Calculated properties

With r2SCAN+rVV10, we obtain for 2,2,6,6-tetramethyl-3,5-heptanedione (enol) adsorbed on bare Co(0001) (coverage 0.68 per nm², intact) (remark: this method missed its lab check) an adsorption energy (negative if bound) of -1.60 eV.
With r²SCAN, we obtain for an O atom (bonded to 2 Ga; to 2 Ga and 1 Zn without the defect; 3.57 Å from the defect) at interstitial H (charge -1; as a hydroxyl; nearest metals Ga at 2.3 Å, Zn at 2.5 Å, Zn at 2.8 Å, Zn at 2.9 Å and Zn at 3.0 Å) in a-Ga-Zn-O (cation ratio Ga:Zn = 1:1) (remark: not checked against measurements; a learned potential made the glass; metals trap two of the electrons, and in HSE06 such forms are almost never as stable as charge +1; includes a lasting rearrangement of the glass; without the cell's charged background, about 0.2 eV higher per unit of positive charge; with the core hole its sign may differ) an initial-state O 1s binding-energy shift (relative to its element's mean in the defect-free film) of -0.39 eV and an initial-state O 1s binding-energy shift (relative to the same atom without the defect) of -0.30 eV.
With HSE06 ΔSCF on r2SCAN geometries, we obtain for the O atom (of those within 4 Å) whose 1s level changes most at an O vacancy (charge +2) in amorphous oxide with a metal composition of In:Ga:Zn = 3:1:1 (remark: not checked against measurements; a learned potential made the glass; without the cell's charged background, about 0.2 eV higher per unit of positive charge; some sites aren't minima in HSE06; some sites include a lasting rearrangement of the glass) a core-level O 1s binding-energy shift (relative to its element's mean in the defect-free film, mean over 16 sites) of 0.45 eV, a core-level O 1s binding-energy shift (relative to its element's mean in the defect-free film, lowest of 16 sites) of -0.34 eV, a core-level O 1s binding-energy shift (relative to its element's mean in the defect-free film, highest of 16 sites) of 1.07 eV, a core-level O 1s binding-energy shift (relative to its element's mean in the defect-free film, mean over the 3 sites where it's bonded to 2 In and 1 Ga) of 0.61 eV and a core-level O 1s binding-energy shift (relative to its element's mean in the defect-free film, mean over the 3 sites where it's bonded to 3 In) of 0.17 eV.
Calculations on a niobium-on-silicon substitution in alpha-quartz silicon(IV) oxide (most favourable atomic arrangement for each defect charge) with DD-r2SCAN (remark: not checked against measurements) yield a relaxation volume (charge +1, Fermi level at the valence band top) of 11.7 Å³, a relaxation volume (charge +1, Fermi level at the conduction band bottom) of 32.4 Å³, a slope of the formation energy with tensile biaxial strain in the (001) plane (charge +1, Fermi level at the valence band top) of -41 meV/%, a slope of the formation energy with tensile strain under uniaxial stress along [100] (charge +1, Fermi level at the valence band top, minimum over orientations) of -36 meV/% and a slope of the formation energy with tensile strain under uniaxial stress along [100] (charge +1, Fermi level at the valence band top, maximum over orientations) of 20 meV/%.
Calculations on a Zn atom (bonded to 5 O at 1.93 to 2.49 Å) in amorphous oxide with a metal composition of In:Ga:Zn = 1:1:2 (quenched structure 5, no defects) with HSE06 on r2SCAN geometries (remark: such values missed their lab check; a learned potential made the glass) yield a quadrupole coupling C_Q of ⁶⁷Zn of 19.9 MHz.
Calculations on a substrate-free ZrO₂ film 6 cation layers thick, cut parallel to the (100) plane of the antipolar Pbca crystal (H₂O adsorbed on both surfaces at 1 per 27 Å² each, indexed to lattice parameters 10.1, 5.3 and 5.1 Å) with r2SCAN on r2SCAN+rVV10 geometries (remark: not checked against measurements) yield an energy relative to the bulk monoclinic (P21/c) phase and free H2O at 0 K of 264.5 meV per cation and an energy of the crystal that it was cut from relative to the bulk monoclinic (P21/c) phase of 39.8 meV per cation.
Calculations on the gas-phase EI fragmentation pathway MoH₂Cl₃ + e⁻ → MoH₂Cl₂ + Cl⁺ + 2e⁻ with PBE0-D3(BJ)//ωB97X-D3(BJ) (remark: not checked against measurements) yield a thermochemical threshold energy at 0 K of 16.28 eV.
Calculations on Al_ad on Al-terminated C2/m CuAl(11-1) (β = 125° unit cell, top atoms displaced to the lowest-energy structure found in the original surface cell) with RPBE (remark: the same calculation in r2SCAN missed its lab check on pure metals' adatoms; its lowest form is Al vacancy plus 2 × Al adatom; a lower form of the defect may exist; this form of the face wouldn't be stable in equilibrium; the path runs obliquely to this direction) yield a migration barrier (along [1-10]) of 0.73 eV, a migration barrier counted from the lowest metastable state on its path (along [1-10]) of 0.43 eV, a migration barrier (across [1-10]) of 0.73 eV and a migration barrier counted from the lowest metastable state on its path (across [1-10]) of 0.43 eV.
With GGA-PBEsol, we obtain for the Si impurity on the (0001) surface of hexagonal elemental ruthenium (P6₃/mmc) (non-reconstructed (01-19) vicinal with terraces of mean width 10.5 Å bounded alternately by A and B steps, Si dopant on a top-layer Ru site where the lower terrace meets the close-packed A step (square-faceted riser), line density 1 per 8.1 Å of step) (remark: converged only to about 0.04 eV) a change in the work function from the clean surface's of -0.02 eV.
With r2SCAN-D4//ωB97X-D3(BJ), we obtain for the gas-phase EI fragmentation pathway TeCl₄ + e⁻ → TeCl₃ + Cl⁺ + 2e⁻ (remark: not checked against measurements) a thermochemical threshold energy at 0 K of 15.51 eV.
With r2SCAN + transition-state theory with r2SCAN vibrations, we obtain for the Al vacancy on Al-terminated D023 Al3Zr(112) (lowest-energy termination, no surface reconstruction) (remark: this method missed its lab check on pure metals' adatoms; may include the magnetism of the slab's underside) a log10 of the defect's own diffusion coefficient in cm²/s at 300 °C (along [-110]) of -6.7, a log10 of the surface mass-transport diffusivity δD in cm³/s at 100 °C (along [-110], stoichiometric crystal) of -34.1, a log10 of the surface mass-transport diffusivity δD in cm³/s at 300 °C (along [-110], stoichiometric crystal) of -25.4 and a log10 of the surface mass-transport diffusivity δD in cm³/s at 400 °C (along [-110], stoichiometric crystal) of -23.0.
Calculations on interstitial oxygen in monoclinic ScAl₇N₈ (Cm) (atomically ordered alloy) with G0W0@r2SCAN + r2SCAN relaxation energies (remark: a lower state may be missing; the host's gap may be too narrow; not converged with the cell's size; not checked against measurements) yield a transition level above valence band (+1/0) of 0.89 eV and a transition level above valence band (0/-2) of 3.47 eV.
With TASK on r2SCAN+rVV10 geometries, we obtain for As-doped 2H-WSe₂ (P63/mmc) with 2.08% of Se sites substituted (6.7×10²⁰ cm⁻³) (non-SOC calculation, bulk layered phase, ordered array of charge-neutral dopants, undoped lattice constants from r2SCAN+rVV10) (remark: the same calculation in HSE06 missed its lab check) a computed change in the band gap (undoped host with as many holes in jellium) of 0.004 eV.
Calculations on gaseous SbEtCl2⁺ (doublet, cation of: dichloro(ethyl)antimony) with ωB97X-D3(BJ) yield a Hirshfeld charge on the Sb atom of 0.71 e, a Hirshfeld charge on the ethyl ligand of 0.29 e, a Hirshfeld charge on each Cl atom of 0.00 e, a Hirshfeld spin population on the Sb atom of 0.46, a Hirshfeld spin population on the ethyl ligand of 0.35 and a Hirshfeld spin population on each Cl atom of 0.09.
With r²SCAN, we obtain for Ti3AlC2 (P63/mmc) (remark: not checked against measurements) a share of the projected density of states at the Fermi level (C p orbitals) of 4 %.
With r2SCAN+rVV10, we obtain for the reaction Ti(acac)3* + Hacac(g) → Ti(acac)4* + H* (on O) at a top Ti atom (originally bonded to 5 O) on bare rutile-phase TiO₂(110) slab (surface unit cell of 1.15 nm²) (remark: not checked against measurements; a state may be metastable; crowded by its periodic images; sensitive to the slab's thickness) a reaction energy of the ligand's uptake of -0.32 eV.
With LAK on r2SCAN geometries, we obtain for a Ga atom (bonded to 5 O; to 6 O without the defect; 2.05 Å from the defect) at an O vacancy holding one H (charge +1; as H on metal; the missing O was bonded to 3 In and 1 Ga; nearest metals Ga at 2.1 Å, In at 2.2 Å, In at 2.3 Å, In at 2.6 Å and Zn at 3.6 Å) in amorphous oxide with a metal composition of In:Ga:Zn = 3:2:1 (remark: such values missed their lab check; a learned potential made the glass) a quadrupole coupling C_Q of ⁷¹Ga of 11.3 MHz.
With ωB97M-V/SMD//B3LYP-D4 with no outer waters, we obtain for the uncharged aqueous species [WO₂(C₂H₄O₂)₂(OH)₂] (distorted octahedral, singlet, ligand bound by 2 carboxyl O, protonated at carboxyl O ×2; ligand, in any protonation state: acetate) a HOMO energy of -10.886 eV, a LUMO energy (may be a diffuse state) of 0.583 eV, a continuum solvation energy of -98.5 kJ/mol and a dipole moment of 11.19 D.
Calculations on Ti(N(CH3)2)2Cl adsorbed on Al-terminated Al3Ti(110) with optB88-vdW//rev-vdW-DF2 (remark: the same calculation in rev-vdW-DF2 missed its lab check) yield a formation energy (against Ti(s), CH4(g), NH3(g), HCl(g) and H2(g)) of -0.85 eV.
With r2SCAN+rVV10, we obtain for the reaction Si-O + NH3 → Si-NH2 + H-O of one molecule with one Si-O bond in Si₃₂P₄O₇₄ supercell representing PSG with Si/P = 8 (lowest identified by screening such bonds) (remark: this method missed its lab check on reaction energies; the glass is a bond-switching model) a reaction energy (from the free gas and the empty glass, negative if favourable) of -0.31 eV.
With r²SCAN, we obtain for a phosphorus-on-carbon substitution next to a fluorine-on-carbon substitution in 4H-carborundum (P6₃mc) (most favourable atomic arrangement for each defect charge) (remark: not checked against measurements) a relaxation volume (charge 0) of 17.4 Å³, a slope of the formation energy with tensile biaxial strain in the (001) plane (charge 0) of -176 meV/%, a slope of the formation energy with tensile strain under uniaxial stress along [100] (charge 0, minimum over orientations) of -178 meV/% and a slope of the formation energy with tensile strain under uniaxial stress along [100] (charge 0, maximum over orientations) of 3 meV/%.
With r²SCAN, we obtain for a vacancy on the nitrogen sublattice next to a boron-on-gallium substitution in wurtzite gallium mononitride (charge state +3) (remark: such values missed their lab check) an initial-state N 1s binding-energy shift from the perfect crystal (mean over 3 atoms 2.0 Å from the defect's centre) of 1.53 eV and an initial-state N 1s binding-energy shift from the perfect crystal (one atom 3.4 Å from the defect's centre) of 1.42 eV.
Calculations on the etch step (*N)SiF3 + H2O(g) → *NH + SiF3(OH)(g) (H2O breaking the last Si-N back bond; once the site has reacted with 2 HF; the site also has a dative bond to *NH2) on amorphous Si₃N₄ functionalized with NH₂ (4.3/nm²) and NH (4.3/nm²) (initial d(Si–F) = 1.61, 1.61 and 1.63 Å, d(Si–N) = 1.73 and 2.15 Å at the reacting Si, 1.73 Å bond cleaved, 1.16 nm² supercell) with HSE06-D3(BJ)//r2SCAN+rVV10 with a ωB97M-V cluster correction (remark: r2SCAN+rVV10 missed its lab check on barriers; its edge-sharing tetrahedra may be unusually reactive; one patch of a glass that a learned potential made; one site of one small amorphous model; the surface is metastable, as it has a lower form) yield an activation barrier (from the adsorbed state) of 1.29 eV, a transition-state energy (relative to the separated reactants) of 0.89 eV and a reverse barrier (from the adsorbed products) of 1.66 eV.
With r2SCAN ΔSCF on r2SCAN+rVV10 geometries, we obtain for an F atom (bonded to C; F-C 1.34 Å; one of 3 alike) of intact adsorbed hexafluoroacetylacetone (enol) on pristine am-InGaZnO₄ surface (surface coverage 0.86 nm⁻²) (remark: its lab check passed, but had no case like this; one small patch, and a learned potential made the glass; at best metastable, as a reacted form is lower; a bond of the surface opens) a core-level F 1s binding energy (from the vacuum level of the adsorbate-free surface, calibrated to one measured line) of 693.57 eV.
Calculations on MoCl5 adsorbed on a full inhibitor layer of (dimethylamino)trimethylsilane (bound by SiMe3(NMe2) + H* → SiC3H9* + C2H7N; 2.7 per nm²) on non-crystalline Al₂O₃ with 7.2 surface OH groups per square nanometer (1.11 nm² surface unit cell) with r2SCAN+rVV10 (remark: one patch of a glass that a learned potential made; the slab has a lower form) yield a shortest distance from the molecule's Cl to the surface's H of 2.34 Å, a height of the precursor's Mo above the undisturbed layer's top heavy atom of 0.6 Å and a net Bader charge of the adsorbed molecule of -0.03 e.
With r2SCAN+rVV10, we obtain for a free-standing (001) film of 6 cation layers cut from polar orthorhombic (Pca21) Hf0.5Zr0.5O2 (polar axis c, Hf and Zr in alternate planes, with 1 × (O added as a peroxide) on each face per 26 Å² cell, faces named by its polarization as cut) (remark: not checked against measurements; the film left that phase as it relaxed, and what it became depends on the search) a mean bond length in cation layer 1 (counted from the polarization's positive face) of 2.111 Å, a mean bond length in cation layer 2 (counted from the polarization's positive face) of 2.126 Å, a mean bond length in cation layer 3 (counted from the polarization's positive face) of 2.127 Å, a mean bond length in cation layer 4 (counted from the polarization's positive face) of 2.127 Å, a mean bond length in cation layer 5 (counted from the polarization's positive face) of 2.126 Å and a mean bond length in cation layer 6 (counted from the polarization's positive face) of 2.111 Å.
Calculations on Sc-doped wurtzite AlN with Sc on 33.3% of cation sites ((0001) film, εxx = εyy = +1%, single SQS cell (Al₃₂Sc₁₆N₄₈)) with r2SCAN+rVV10 (remark: not checked against measurements) yield a static permittivity perpendicular to c (at fixed strain) of 9.54 and a static permittivity along c (at fixed strain) of 13.83.
Calculations on the band of the Si-H stretch of SiH2 bonded to Ge and Si (2 modes per cell) at the reacting site after the step Si2H6(g) → Si2H5* + H* (at two bonded surface atoms (bare Ge and bare Ge)) on otherwise hydrogen-terminated Si(110) surface (1.3 nm² supercell) with GGA-PBEsol (remark: the product may have lower forms) yield a harmonic wavenumber (intensity-weighted mean) of 2104 cm-1.
Calculations on a cadmium-on-aluminum substitution in monoclinic InAl₇N₈ (Cm) (ordered alloy, Wyckoff position 2a, coordinated by 4 N at an average distance of 1.91 Å, chemical potentials referenced to the elemental phases) with rev-vdW-DF2 with HSE06 band edges (remark: not converged with the cell's size; not checked against measurements) yield a formation energy with Fermi level in mid gap of 4.68 eV and a most stable charge with Fermi level in mid gap of -1 e.
Calculations on orthorhombic Al₃Ni (Pnma) (Ni-rich by 0.2 at.%) with r2SCAN + dilute-defect thermodynamics (remark: this method missed its lab check on diffusion in compounds; a lower path may exist) yield an effective activation energy at 300 °C of diffusion by the Ni vacancy, formation plus migration (along a) of 4.68 eV, an effective activation energy at 300 °C of diffusion by the Al antisite-vacancy pair, formation plus migration (along a) of 7.63 eV and an effective activation energy at 300 °C of diffusion by the Ni antisite-vacancy pair, formation plus migration (along a) of 2.17 eV.
With r2SCAN with half a core hole, we obtain for an O atom (of a hydroxyl; neighbours Ga at 1.95 Å (which has 5 O), In at 2.09 Å (6 O), In at 2.49 Å (6 O); H at 0.971 Å; 0.97 Å from the defect) at interstitial H (charge +1; as a hydroxyl; nearest metals Ga at 2.5 Å, Ga at 2.6 Å, In at 2.7 Å, In at 3.0 Å and In at 3.0 Å) in a-In-Ga-O (cation ratio In:Ga = 1:1) (1 eV broadening, energies calibrated against the measured ZnO peak) (remark: not checked against measurements; a learned potential made the glass) a peak cross-section of the O K-edge absorption (1st of 3 peaks) of 1.37 Mb, a peak cross-section of the O K-edge absorption (2nd of 3 peaks) of 0.90 Mb and a peak cross-section of the O K-edge absorption (3rd of 3 peaks) of 0.90 Mb.
Calculations on Ti-doped monoclinic ZrO₂ (P21/c) with 9.38% of cation sites substituted (zero stress, one Zr₂₉Ti₃O₆₄ special quasirandom structure (SQS)) with r2SCAN+rVV10 yield a mean static permittivity (at fixed strain) of 21.4, a lowest principal static permittivity (at fixed strain) of 16.8, a middle principal static permittivity (at fixed strain) of 22.7 and a highest principal static permittivity (at fixed strain) of 24.8.